DFT results

1. La2IrZn16 intermetallic in R3m: r²SCAN states at the Fermi level 0.42 per eV per atom
2. Sr2UZrO6 in P21/c: r2SCAN+U electron density of states mass 2.3 m_e, effective density of conduction states at 300 K 8.9e+19 per cm³, distance to the next conduction band of its spin 0.09 eV, hole mass 17 m_e, hole density of states mass 9.6 m_e, effective density of valence states at 300 K 7.5e+20 per cm³
3. tantalum nitride (Ta32N3) in P2/m: r²SCAN resistivity times mean free path along worst axis 23.3 ×10⁻¹⁶ Ω m²
4. vanadium molybdenum boride (VMoB3) in Cmcm: r²SCAN shear modulus 218 GPa, Young's modulus 528 GPa, Poisson ratio 0.21, density 6.77 g/cm³, hydrostatic bulk modulus 308 GPa, universal anisotropy index 0.10